[HSE06-D3(BJ)//r2SCAN+rVV10] H-covered Si(001)-2×1, with one P atom as the first atom's partner in its dimer, reaction H* + H* → H2(g) (recombinative desorption) at neighbouring atoms of two dimers in one row (Si-H and Si-H), no H on P, 2.36 nm² surface cell (remark: r2SCAN+rVV10 missed its lab check on barriers): activation barrier = 2.32 eV, reverse barrier (from the adsorbed products) = 0.05 eV, overall barrier (largest rise from any state to a later one, desorption included) = 2.35 eV
[CCSD(T)//ωB97X-D3(BJ)] gas-phase ion-pair formation e⁻ + Al(iPr) → Al⁺ + iPr⁻ + e⁻ (remark: not checked against measurements): thermochemical threshold energy at 0 K = 8.78 eV
[r2SCAN+rVV10] methylated a-SiO2 (SiOCH model) with 2.8 Si-CH3 and 1.4 OH per nm², reaction O-H* + MoOF4 → O-MoF4(OH)*, 1.45 nm² supercell (remark: not checked against measurements; one patch of a glass that a learned potential made; the slab may have a lower form): reaction energy (from the separated reactants to the adsorbed products) = -0.38 eV
[r2SCAN+rVV10] bare Cu(111) surface, reaction MeSH → SMe* + H* (by S-H scission; MeSH = methanethiol), 0.88 nm² supercell: S-H distance at the transition state (a bond that the reaction breaks) = 1.68 Å, lower bound on the transition state's imaginary frequency = 932 cm-1, zero-point correction to the transition-state energy (relative to the separated reactants) = -0.12 eV
[r2SCAN molecular dynamics] bare Ru(0001) surface, one impact of a neutral 25 eV Ar atom, normal incidence, aimed 0.1 Å from the topmost Ru atom, impact parameters 0.10 Å to top-layer Ru and 1.48 Å to Ru lying 2.0 Å below the top, slab temperature 0 K, depth measured from the topmost host atom (negative above it) (remark: one trajectory, not a mean): gain in potential energy (at 41.8 fs) = 6.90 eV, gain in potential energy (at 53.3 fs) = 9.89 eV, gain in potential energy (at 64.5 fs) = 7.54 eV, gain in potential energy (at 75.5 fs) = 10.14 eV, gain in potential energy (at 121.4 fs) = 14.30 eV
[ωB97M-V/SMD//B3LYP-D4] first transition state in the aqueous cleavage of the Ge-Ge bond of Ge(OGeH3)3-GeH3 (a cluster model of germanium under its native oxide) by OH⁻, 3 further explicit waters, etchant at 1 mol/L, associative path; at this point: Ge-O forms: Ge-Ge Wiberg bond order (bond to the leaving group) = 0.91, intrinsic atomic orbital charge on the central Ge = 1.29 e, intrinsic atomic orbital charge on the leaving Ge = 0.30 e, Ge-O Wiberg bond order (forming bond) = 0.09
[DFT (PBEsol)] HfO2:Si (Pca2₁, Si on 6.25% of cation sites), (111) layer under equibiaxial strain of 0%, one Hf30Si2O64 special quasi-random cell, domain-wall-free switching with interchange of spacer and polar sublayers (remark: the same calculation in r2SCAN+rVV10 missed its lab check; another path to the same state is lower; real films switch at far lower fields): intrinsic coercive field from the path's steepest slope (forward) = 9.0 MV/cm, intrinsic coercive field from the path's steepest slope (backward) = 9.3 MV/cm
[rev-vdW-DF2] step in which adsorbed MoF6 and adsorbed SiCl3 react to give adsorbed MoF5 and adsorbed SiCl3F on Si-terminated Mo3Si(110) (remark: this method puts whole depositions too far uphill): reaction energy (each species adsorbed separately) = -0.42 eV